Calculations on HgZnCdSe₃ (Cc) (-2% uniaxial strain along [010]) with DFT-PBEsol (remark: doubtful: the gap is so narrow that the bands may be crossed or inverted) yield a calculated energy band gap of 0.10 eV.

With DFT (r2SCAN), we obtain for GaBNAs (P6̄m2) a calculated energy band gap of 0.47 eV.

With MS1, we obtain for AlB2N3 (P-4m2) (at 1.5 GPa) a calculated energy band gap of 2.84 eV.

With MN15, we obtain for AsSb₃Se₂Te₄ (R3m) a calculated energy band gap of 1.24 eV.

Calculations on chromium monocarbide (Fm3̄m) with revTPSS yield a calculated energy band gap of 0.00 eV.

With DFT-PBEsol, we obtain for Hf2Ta2CN3 (Pmmm) a calculated energy band gap of 0.00 eV.

Calculations on LiZrIrGe (F4̄3m) with DD-PBE0 yield a calculated energy band gap of 1.87 eV.

With hybrid DFT (HSE06), we obtain for InGaAl₄P₆ (P3m1) (-2% biaxial strain in the (0001) plane) a calculated energy band gap of 1.53 eV.

With HSEsol, we obtain for Pd₃Cu₅ (Cmmm) a calculated energy band gap of 0.00 eV.

With DSH, we obtain for BeCu₂Br₃Cl (Cm) a calculated energy band gap of 5.58 eV.

With LAK, we obtain for CsBaF₃ (R3c) (on the lattice of FrBaF3) a calculated energy band gap of 6.03 eV.

Calculations on Au3Li (Pm-3m) (on the lattice of Au3Cu) with hybrid DFT (HSE06) yield a calculated energy band gap of 0.00 eV.

With hybrid DFT (HSE06), we obtain for SrIr₃B₂ (P6/mmm) a calculated energy band gap of 0.00 eV.

Calculations on Y₂AlN₃ (Immm) with PBE0+SOC yield a calculated energy band gap of 2.35 eV.

With WC, we obtain for K4Pd2TeSe3 (Cm) a calculated energy band gap of 0.67 eV.

With DFT-PBEsol, we obtain for Ba2SrCaSe4 (P2/m) a calculated energy band gap of 1.77 eV.